DFT results

Y₂InN in Cmcm | r2SCAN | density ρ 6.21 g/cm3 | decomposition energy (negative if stable) 76 meV/atom | E_coh per atom 5.08 eV atom⁻¹ | electronic density of states at the Fermi level N(E_F) 0.31 per eV per atom